DFT results

| Crystal | Case | Functional | Remark | sum of Br atomic spin populations [electrons] | sum of Hf atomic spin populations [electrons] | sum of O atomic spin populations [electrons] |
|---|---|---|---|---|---|---|
| monoclinic hafnium oxide | Br substitutional on O (Br(O)), charge state +2, total spin 1/2, O site with CN = 3 (avg. O–Hf 2.08 Å), point group ≈ C1 | hybrid DFT (HSE06) | this charge is never the stable one | 0.29 | -0.01 | 0.72 |